Computed values

Q: What does MACE-MPA-0 (machine-learned potential) give for Mo substituting for V in Zr2VCN2 (space group P3m1) (1 in 4)?
A: The substitutional energy is 0.50 eV.

Task: estimate the BEEF-vdW result for Ba-site Y (9-fold site) in Al₅Ba₅P (space group P6̄m2) (on 1 of 15 sublattice sites) (remark: doubtful: it includes the strain energy of another functional's geometry).
Answer: substitutional energy 0.50 eV

Task: estimate the optB86b-vdW result for Sc-site Ag in Sc₄C₃ (space group I4̄3d) (on 1 of 16 sublattice sites) (remark: doubtful: it includes the strain energy of another functional's geometry).
Answer: substitutional energy 3.79 eV

Q: What does GGA-PBEsol give for Si substituting for Al (next to 6 Al, 3 Mo and 3 Nb) in NbMo3Al2C2 (space group P3m1) (1 in 8)?
A: The substitutional energy is 0.13 eV.

Q: What does rev-vdW-DF2 give for Se-site S (site 1 of 3) in monoclinic As₂Se₃ (on 1 of 24 sublattice sites) (remark: doubtful: it includes the strain energy of another functional's geometry)?
A: The substitutional energy is -0.25 eV.

Q: What does r²SCAN give for Te-site Se in chalcopyrite InAgTe₂ (on 1 of 16 sublattice sites)?
A: The substitutional energy is -0.25 eV.

Q: What does DFT-LDA give for Ag-site Cu in Ag₂Mg₁₃ (space group P1̄) (on 1 of 6 sublattice sites) (remark: doubtful: it includes the strain energy of another functional's geometry)?
A: The substitutional energy is 0.63 eV.

Task: estimate the LDA+SOC result for Al-site Ge in V-phase AlSc₂Si₂ (on 1 of 6 sublattice sites).
Answer: substitutional energy 0.74 eV

Q: What does BEEF-vdW give for Al-site Pb in AlNa₃F₆ (space group P2₁/c) (on 1 of 4 sublattice sites) (remark: doubtful: it includes the strain energy of another functional's geometry)?
A: The substitutional energy is 7.27 eV.

Q: What does r²SCAN give for Si-site Bi (site 2 of 2) in PdSi₃P₄ (space group I4̄2m) (on 1 of 12 sublattice sites)?
A: The substitutional energy is 1.93 eV.

Task: estimate the r2SCAN+SOC result for Ca-site Zr in Pd₂CaSb (space group Pnma) (on 1 of 8 sublattice sites) (remark: doubtful: it includes the strain energy of another functional's geometry).
Answer: substitutional energy 0.89 eV

Task: estimate the HSE result for V substituting for Nb (next to 2 Hf, 10 Nb and 2 Ti) in HfTiNb6 (space group Cmmm) (1 in 24) (remark: doubtful: it includes the strain energy of another functional's geometry).
Answer: substitutional energy 0.14 eV

Q: What does HSE give for Se substituting for Br in Cs2PdI2Br4 (space group I4/mmm) (1 in 16) (remark: doubtful: it includes the strain energy of another functional's geometry)?
A: The substitutional energy is 1.90 eV.

Task: estimate the DFT-LDA result for Ga-site Fe (next to 4 N) in ordered Ga₂.₅Al₀.₅N₂P (space group R3) (on 1 of 10 sublattice sites) (remark: doubtful: it includes the strain energy of another functional's geometry).
Answer: substitutional energy 2.35 eV

Q: What does SCAN+rVV10 give for N-site P in Ca₂N (space group R3̄m) (on 1 of 16 sublattice sites) (remark: doubtful: it includes the strain energy of another functional's geometry)?
A: The substitutional energy is 0.64 eV.

Q: What does r2SCAN+D3(BJ) give for Cl substituting for O in BaP2O4H4 (space group Ccce) (1 in 16)?
A: The substitutional energy is 3.60 eV.